formula & case & theory & remark & average number of molecule–surface bonds [per molecule] & bond length ⟨r(S_mol–Cu_surf)⟩ [angstrom] \\
\hline
bare Cu(100) & ordered monolayer of the thiol C7H8S (R-SH → RS* + ½ H2, R = benzyl), 4.51 molecules per nm², 2 per cell & rev-vdW-DF2 & without the metal adatoms that real thiolates bind & 4 & 2.41 \\